Simulation summary

Compound & System & Functional & Remark & Result \\
\hline
tetragonal P42/nmc Hf$_{0.5}$Zr$_{0.5}$O$_{2}$ with Sb substituting 18.8% of the cation sites and charge-compensating vacancies on 4.69% of the O sites & stress-free, one quasi-random Hf13Zr13Sb6O61 cell & r2SCAN+rVV10 & the tetragonal cell is distorted, and is tetragonal only on average & effective number of nearest neighbors of O 3.2; mean bond distance of O to its bonded neighbours 2.136 Å \\
tetragonal P42/nmc Hf$_{0.5}$Zr$_{0.5}$O$_{2}$ with Gd substituting 18.8% of the cation sites and charge-compensating vacancies on 4.69% of the O sites & stress-free, one quasi-random Hf13Zr13Gd6O61 cell & r2SCAN+rVV10 & the tetragonal cell is distorted, and is tetragonal only on average; nearer to cubic than to tetragonal & effective number of nearest neighbors of O 3.5; mean bond distance of O to its bonded neighbours 2.171 Å \\
Hf$_{0.5}$Zr$_{0.5}$O$_{2}$:Mg (Pca2₁, 3.12% cation-site substitution, 1.56% of O sites vacant for charge balance) & stress-free, one quasi-random Zr16Hf15MgO63 cell & r2SCAN+rVV10 & - & effective number of nearest neighbors of O 3.4; mean bond distance of O to its bonded neighbours 2.134 Å \\
antipolar orthorhombic (Pbca) Hf$_{0.5}$Zr$_{0.5}$O$_{2}$ doped with 6.25 cat.% Pb, charge-compensated by oxygen vacancies on 3.12% of the O sites & stress-free, one quasi-random Hf15Zr15Pb2O62 cell & r2SCAN+rVV10 & - & effective number of nearest neighbors of O 3.3; mean bond distance of O to its bonded neighbours 2.137 Å \\
tetragonal (P42/nmc) HfO2 with Sc on 12.5% of the cation sites and Ta on 12.5% of the cation sites & stress-free, one quasi-random Hf24Sc4Ta4O64 cell & r2SCAN+rVV10 & the tetragonal cell is distorted, and is tetragonal only on average & effective number of nearest neighbors of O 3.2; mean bond distance of O to its bonded neighbours 2.112 Å \\
polar orthorhombic ZrO$_{2}$ (space group Pca2_1) with 12.5% of the cations replaced by Al and 12.5% by Ta & stress-free, one quasi-random Zr24Al4Ta4O64 cell & r2SCAN+rVV10 & - & effective number of nearest neighbors of O 3.0; mean bond distance of O to its bonded neighbours 2.079 Å \\
antipolar orthorhombic Hf$_{0.5}$Zr$_{0.5}$O$_{2}$ (space group Pbca) in which vanadium substitutes for 12.5% of the cations and nitrogen for 6.25% of the anions & stress-free, one quasi-random Hf14Zr14V4O60N4 cell & r2SCAN+rVV10 & - & effective number of nearest neighbors of O 3.4; mean bond distance of O to its bonded neighbours 2.125 Å; effective number of nearest neighbors of N 1.0; mean bond distance of N to its bonded neighbours 1.632 Å \\
(Sc, Ta) co-doped monoclinic ZrO$_{2}$ (P21/c) with 3.12% Sc and 3.12% Ta on the cation sites & stress-free, one quasi-random Zr30ScTaO64 cell & r2SCAN+rVV10 & - & effective number of nearest neighbors of O 3.4; mean bond distance of O to its bonded neighbours 2.138 Å \\
(Gd, Ge)-codoped HfO$_{2}$ in the antipolar Pbca structure (12.5% and 6.25% cation substitution, respectively, with compensating vacancies at 3.12% of O sites) & stress-free, one quasi-random Hf26Gd4Ge2O62 cell & r2SCAN+rVV10 & a more distorted form of the stress-free antipolar phase is lower & effective number of nearest neighbors of O 3.1; mean bond distance of O to its bonded neighbours 2.105 Å \\
(Lu, Ta) co-doped monoclinic HfO$_{2}$ (P21/c) with 12.5% Lu and 12.5% Ta on the cation sites & stress-free, one quasi-random Hf24Lu4Ta4O64 cell & r2SCAN+rVV10 & - & effective number of nearest neighbors of O 3.4; mean bond distance of O to its bonded neighbours 2.122 Å \\
antipolar orthorhombic (Pbca) Hf$_{0.5}$Zr$_{0.5}$O$_{2}$ doped with 6.25 cat.% Y, charge-compensated by oxygen vacancies on 1.56% of the O sites & clamped to the polar phase's (001) plane at +3% biaxial strain, in its own lowest orientation, one quasi-random Hf15Zr15Y2O63 cell & r2SCAN+rVV10 & - & effective number of nearest neighbors of O 3.4; mean bond distance of O to its bonded neighbours 2.161 Å \\
antipolar orthorhombic (Pbca) Hf$_{0.5}$Zr$_{0.5}$O$_{2}$ doped with 6.25 cat.% Sc, charge-compensated by oxygen vacancies on 1.56% of the O sites & clamped to the polar phase's (111) plane at +3% biaxial strain, in its own lowest orientation, one quasi-random Hf15Zr15Sc2O63 cell & r2SCAN+rVV10 & - & effective number of nearest neighbors of O 3.4; mean bond distance of O to its bonded neighbours 2.155 Å \\